When the H interstitial (H_{i}) in Ni5Pd (space group #65) is calculated with DFT (r2SCAN), the binding energy of one added H atom is -0.15 eV, the volume that one added H atom takes up is 1.8 Å³, the change of the cell's net moment with one H atom added is -0.65 μB and the net moment lost on adding one H atom is 0.65 μB.
We ran DFT (r2SCAN) on the H interstitial (H_{i}) in MoRuSi (space group #62) and found that its binding energy of one added H atom is -0.18 eV, its volume that one added H atom takes up is 3.1 Å³ and its change of the cell's net moment with one H atom added is 0.86 μB.
We ran DFT (r2SCAN) on interstitial H in LaFe4Co5Si4 (space group I4/mcm) and found that its binding energy of one added H atom is 0.54 eV, its volume that one added H atom takes up is 2.4 Å³, its change of the cell's net moment with one H atom added is 0.19 μB and its net moment lost on adding one H atom is -0.19 μB.
When the H interstitial (H_{i}) in ruthenium monoboride (space group #194) is calculated with DFT (r2SCAN), the binding energy of one added H atom is -0.97 eV, the volume that one added H atom takes up is 2.9 Å³ and the change of the cell's net moment with one H atom added is 0.00 μB.
We ran DFT (r2SCAN) on the H interstitial (H_{i}) in molybdenum diarsenide (space group #12) and found that its binding energy of one added H atom is -1.08 eV, its volume that one added H atom takes up is 3.7 Å³ and its change of the cell's net moment with one H atom added is 0.00 μB.
When interstitial H in Ca5Pd2Au (space group I4/mcm) is calculated with DFT (r2SCAN), the binding energy of one added H atom is 0.70 eV, the volume that one added H atom takes up is -3.5 Å³ and the change of the cell's net moment with one H atom added is 0.00 μB.